Computed values

In the lab, the (111) surface of CaF2 (Fm-3m) shows a surface energy of 0.45 J/m² (single crystal, (111) face, low temperature, cleavage). Calculations on the fluorite CaF2 (111) surface with DFT-r2SCAN yield a surface energy of 0.5 J/m2.

With DFT-r2SCAN, we obtain for the (10-10) surface of Nb6Mn6ZnGaSi4 [P3] a surface energy of 2.2 J/m2.